First-principles data

a-Si₃N₄ surface model with 4.3 NH₂ sites and 4.3 NH sites per nm², etch step (*N)3Si(NH2) + HF(g) → (*N)2SiF(NH2) + *NH (HF breaking the Si-N back bond), Si site with initial Si-N bond lengths of 1.73, 1.73, 1.79 and 1.79 Å, cleavage of the 1.79 Å bond, 1.16 nm² surface cell by r2SCAN+rVV10 (remark: its edge-sharing tetrahedra may be unusually reactive; one patch of a glass that a learned potential made; one site of one small amorphous model; the surface is metastable, as it has a lower form) → zero-point correction to the reaction energy (from the separated reactants to the product) 0.13 eV
bare Ru(0001) slab, F atom (in F3S; bonded to S; F-S 1.69 Å) of reacted SF4 (split into F3S (on Ru) and F (on Ru)), coverage = 0.99/nm2 by r2SCAN ΔSCF on r2SCAN+rVV10 geometries (remark: its lab check passed, but had no case like this; other products may be lower) → core-level F 1s binding energy (from the Fermi level, calibrated to one measured line) 683.68 eV
free-standing (001) slab of polar orthorhombic (Pca21) Hf₀.₅Zr₀.₅O₂ with 4 cation layers, [001] polar axis, Hf and Zr on alternating atomic planes, coverage per 26 Å² of 1 OH⁻ (positive face) and 1 H⁺ (negative face) by r2SCAN+rVV10 (remark: not checked against measurements) → polar displacement in the film's middle as a share of the bulk's (along the bulk's direction) 112 %, polar displacement of the cations relative to the anions in the film's middle (in-plane magnitude) 0.031 Å, polar displacement of the cations relative to the anions in the film's middle (toward the positive face) 0.324 Å
dissociative attachment (e + NbO → Nb + O⁻, gas phase) by r2SCAN-D4//ωB97X-D3(BJ) (remark: not checked against measurements) → thermochemical threshold energy at 0 K 6.04 eV
the gas-phase reaction TeH(iBu) → TeH2 + Me2C=CH2 by ωB97M(2)//PBE0-D3(BJ) (remark: not checked against measurements) → activation enthalpy at 298 K (one step) 221.5 kJ/mol
Ti segregated at the Σ3 (111)[1-10] symmetric tilt grain boundary in fcc Al, Γ = 1/0.83 atoms/nm² by RPBE (remark: the same calculation in r2SCAN missed its lab check; may depend on the cell's size) → segregation energy from a substitutional site in bulk Al (negative if bound) (most stable site) -0.04 eV
hydroxylated α-Al2O3(0001), with 15.3 bridging OH per nm², F atom (in C5HF6O2, which has no bond to the surface; bonded to C; one of 6 alike) of reacted hexafluoroacetylacetone (enol) (split into C5HF6O2 (with no bond to the surface) and H (on O)), coverage 0.73 per nm² by HSE06 ΔSCF on r2SCAN+rVV10 geometries (remark: not checked against measurements; other products may be lower) → core-level F 1s binding-energy shift (relative to F bonded to C in gaseous Hhfac, 1.35 Å from its heavy neighbour) -1.93 eV
loss of one I atom from adsorbed TiI₃ to the Si/Ti-terminated Ti₅Si₃(0001) surface, leaving TiI₂* and I* by optB88-vdW//rev-vdW-DF2 (remark: the same calculation in rev-vdW-DF2 missed its lab check; the saddle is mainly another motion than the bond's breaking) → activation barrier from the adsorbed reactant 0.05 eV
WSi₂ (tungsten silicide), [1-10] step on the (110) surface, C11b structure, unreconstructed, one layer high, from the vicinal (1 1 -1) surface with terraces 7.8 Å wide, second lowest-energy edge termination in PBEsol at midway chemical potentials, whose least coordinated atom is Si with 5 neighbours, stoichiometric by PBEsol (remark: the same calculation in r2SCAN+rVV10 missed its lab check; the unreconstructed terrace may be unstable against steps) → step formation energy per period 587 meV, step formation energy per length 129.5 meV/Å
Nb (columbium) (Im-3m, No. 229), Be replacing Nb at the peak of the γ-surface path for a 1/2[1-11] displacement on (110) by PBEsol on r2SCAN geometries (remark: not checked against measurements) → segregation energy (on the site nearest the fault plane, negative if bound) -0.135 eV
thermal ALD of CoSi2 on Si-terminated CoSi2(111) from Co(EtCp)2, then SiH4, doses: 10 Pa for 2 s then 100 Pa for 10 s, with 5 s purges by a mean-field microkinetic model on rev-vdW-DF2 (worse than guessing on published processes) (remark: this model missed its lab check; growth from the precursor alone may be false; the model has no sink for the precursor's carbon, so any that stays limits growth; no growth of CoSi2, with solid SiC favoured; that may be false, as this functional puts deposition too far uphill) → net Co growth per cycle (100 °C) 0.00 atoms/nm², net Si growth per cycle (100 °C) 0.00 atoms/nm², net Co growth per cycle (200 °C) 0.00 atoms/nm², net Si growth per cycle (200 °C) 0.00 atoms/nm²
vapor-phase elimination of atomic O from SiOFBr to give SiFBr by CCSD(T)//ωB97X-D3(BJ) (remark: not checked against measurements) → bond dissociation energy at 0 K 5.41 eV
gaseous C2F5Cl, name: chloropentafluoroethane by r2SCAN-D4//ωB97X-D3(BJ) (remark: not checked against measurements) → adiabatic electron affinity (the anion is much stretched) 0.82 eV, anion vertical detachment energy (the anion is much stretched) 3.03 eV
reaction Ni(tmeda)Cl2* + Al(N(CH3)2)2* → Ni(tmeda)Cl* + Al(N(CH3)2)2Cl* on Al/Ni-terminated NiAl(110), tmeda: tetramethylethylenediamine by rev-vdW-DF2 (remark: this method puts whole depositions too far uphill) → reaction energy (each species adsorbed separately) -1.71 eV
free-standing wurtzite (P6_3mc) GaN(0001) slab with 3 cation layers, (2×2) surface cell, OH⁻ on the positive face and H⁺ on the negative face, 3 of each added per 35 Å² by PBEsol on r2SCAN+rVV10 geometries (remark: not checked against measurements; sensitive to the arrangement of H) → vacuum level at the polarization's positive face minus that at its negative face 2.39 eV
elementary step *SiClOC(CH₃)(CHC(CH₃)(O)) → *acac + *SiCl over PtSi(011) (Si-terminated, cell with b < a < c), acac: acetylacetonate by rev-vdW-DF2 (remark: not checked against measurements) → reaction energy (each species adsorbed separately) 0.67 eV
reaction Al(N(CH₃)₃)* → Al* + N(CH₃)₃* on Al/Ir-terminated IrAl(110) by rev-vdW-DF2 → Al-N distance in the transition state (breaking bond) 3.55 Å, magnitude of the transition state's imaginary frequency (rigid slab) 61 cm-1, net Bader charge on the adsorbate in the transition state 1.15 e, zero-point correction to the forward barrier -0.07 eV
reaction MoF* + H* → Mo* + HF* on Mo/Si-terminated tetragonal MoSi2(110) by optB88-vdW//rev-vdW-DF2 (remark: this method puts whole depositions too far uphill) → reaction energy (each species adsorbed separately) 1.79 eV
isolated system of one neutral silver atom and one neutral cadmium atom, lowest state found, φ defined by V(r) = (Z_1Z_2e²/4πε_0r)φ(r) by scalar-relativistic r2SCAN (remark: not checked against measurements) → screening function (0.35 Å apart) 0.0940, screening function (0.4 Å apart) 0.0740, screening function (0.45 Å apart) 0.0600, screening function (0.5 Å apart) 0.0496, screening function (0.6 Å apart) 0.0340, screening function (0.7 Å apart) 0.0226
ferroelectric Pca21-phase Hf₀.₅Zr₀.₅O₂ with uncompensated V_O (3.12% of O sites), fully relaxed Hf₁₆Zr₁₆O₆₂ supercell, one special quasi-random structure by r2SCAN (remark: not checked against measurements) → Hill bulk modulus 207 GPa, Hill shear modulus 110 GPa
single Na atom on freestanding 1H-MoS₂ monolayer with one S vacancy in the top S layer by RPBE on r2SCAN+rVV10 geometries (remark: not checked against measurements) → barrier to pass through the sheet from where it lands (from above) 7.69 eV, barrier to pass through the sheet from where it lands (from below) 7.35 eV
amorphous In-Zn oxide (In:Zn = 5:1), O atom (bonded to 3 In; 1.64 Å from the defect) at interstitial H (charge -1; as a hydroxyl; nearest metals In at 2.6 Å, In at 2.7 Å, In at 2.8 Å, In at 2.9 Å and In at 2.9 Å) by r2SCAN (remark: not checked against measurements; a learned potential made the glass; it may ionize in a larger cell; metals trap two of the electrons, and in HSE06 such forms are almost never as stable as charge +1; includes a lasting rearrangement of the glass; without the cell's charged background, about 0.2 eV higher per unit of positive charge; with the core hole its sign may differ) → initial-state O 1s binding-energy shift (relative to its element's mean in the defect-free film) 0.17 eV, initial-state O 1s binding-energy shift (relative to the same atom without the defect) 0.23 eV
amorphous Ga-Zn oxide (Ga:Zn = 1:2), Zn atom (neighbours O at 1.93, 1.97 and 2.03 Å; nearest metal Zn at 2.78 Å; 1.8 Å from the defect) at an O vacancy (charge +1; the missing O was bonded to 4 Zn; nearest metals Zn at 1.8 Å, Zn at 2.2 Å, Zn at 2.2 Å, Zn at 2.5 Å and Zn at 3.3 Å) by HSE06 on r2SCAN geometries (remark: a learned potential made the glass; it may ionize in a larger cell; this form is never the stable one in HSE06) → net s spin on the atom (in its PAW sphere) 0.047 electrons, net p spin on the atom (in its PAW sphere) 0.025 electrons, net d spin on the atom (in its PAW sphere) 0.007 electrons
the gas-phase reaction SeH → Se + H by a collision-limit estimate on CCSD(T)//PBE0-D3(BJ) (remark: not checked against measurements) → log10 of an upper bound on the high-pressure rate constant in s⁻¹ (200 °C) -19.2, log10 of an upper bound on the high-pressure rate constant in s⁻¹ (300 °C) -13.2, log10 of an upper bound on the high-pressure rate constant in s⁻¹ (400 °C) -8.9
Σ3 [1-10](111) symmetric tilt grain boundary in fcc Au by RPBE (remark: the same calculation in r2SCAN missed its lab check; sensitive to the k-points) → grain boundary energy 0.013 J/m²
BPSG dielectric containing three boron and two phosphorus atoms per 14 silicon atoms (represented by Si₂₈B₆P₄O₇₅), one CO molecule, lowest-energy site in one cell, centered 2.86 Å from the nearest atom of the pristine glass, shortest contact C–O 2.87 Å by r2SCAN+rVV10 (remark: not checked against measurements; the glass is a bond-switching model) → solution energy (from the free gas, negative if bound) -0.26 eV, zero-point correction to the solution energy 0.04 eV
clean (-111) face of ZrO₂ in the monoclinic phase, surface Zr atom (bonded to 6 O, and to F and C of the adsorbate; 1.2 Å below the adsorbate-free surface's top heavy atom) beside reacted hexafluorobutadiene (split into C4F4 (on O and Zr) and 2 × F (on Zr)), coverage = 0.75/nm2 by HSE06 ΔSCF on r2SCAN+rVV10 geometries (remark: its lab check passed, but had no case like this; other products may be lower; less sure for a transition metal in a compound) → core-level Zr 3d5/2 binding-energy shift (relative to the substrate's own line) 0.03 eV
RhSi (P213), free-standing 1.08 nm thick (111) film, 16 atomic layers, unlike faces with the top one Rh-terminated and cut 0.81 Å above the next Si layer by RPBE on rescaled r2SCAN geometries → density of states at the Fermi level 0.551 states/(eV atom)
wurtzite Al0.75Sc0.25N with O on 6.25% of the anion sites and compensating vacancies on 2.08% of the cation sites, stress-free, one quasi-random Al35Sc12N45O3 cell by r2SCAN (remark: not checked against measurements) → lattice constant a 3.225 Å, lattice constant c 5.012 Å
LuCd₂ (P6/mmm, No. 191), DFT-r2SCAN optimised crystal structure by PBEsol (remark: the lattice has imaginary phonons at 295 K in one or more functionals) → product ρλ of resistivity and mean free path (constant mean free path, along a) 13.1 ×10⁻¹⁶ Ω m², product ρλ of resistivity and mean free path (constant mean free path, along c) 7.51 ×10⁻¹⁶ Ω m², product ρλ of resistivity and mean free path (constant mean free path, from the conductivity's mean over directions) 10.5 ×10⁻¹⁶ Ω m²
OH-terminated amorphous TiO₂ (4.1 OH nm⁻²), reaction O-[C6H11]* + Hf(NMe2)4 → O-Hf(NMe2)3* + [C6H11]NMe2 (Hf(NMe2)4 = tetrakis(dimethylamido)hafnium) at a full inhibitor layer of 3-hexyne (bound by hexyne + H* → C6H11*; 2.7 per nm²), surface cell area 1.46 nm² by optB88-vdW//r2SCAN+rVV10 (remark: not checked against measurements; one patch of a glass that a learned potential made) → transition-state energy (relative to the separated reactants) -0.09 eV, activation barrier (from the adsorbed state) 0.85 eV, reaction energy (from the separated reactants to the adsorbed products) -1.89 eV, reaction energy (from the separated reactants to the separated products) -1.19 eV
B1 zirconium(III) nitride, DFT-r2SCAN optimised crystal structure by LAK + Boltzmann transport with a constant relaxation time (remark: the same calculation in r2SCAN missed its lab check on Hall coefficients for a constant mean free path) → ordinary weak-field Hall coefficient at 295 K (negative if electron-like) -1.26 ×10⁻¹⁰ m³/C